We ran rev-vdW-DF2 on Ta substituting for one Al atom at a depth of 5.7 Å in Al-terminated NiAl(100) and found that its height of Ta relative to the top atomic plane of the clean surface is -5.69 Å, its Ta displacement from the ideal lattice site is 0.04 Å, its distance from the tantalum atom to its nearest nickel neighbor is 2.52 Å, its distance from the tantalum atom to its nearest aluminum neighbor is 2.91 Å, its net Bader charge of Ta is 0.99 e and its maximum host-atom displacement Δr_max is 0.09 Å.